Calculated properties

crystal & symmetry & system & method & surface energy γ [J m⁻²] \\
\hline
MnCo6Ni6B (13-41) surface & R-3, rhombohedral & - & r2SCAN & 2.1 \\
ScAgAl3 & Cmmm & (010) surface & r2SCAN & 1.0 \\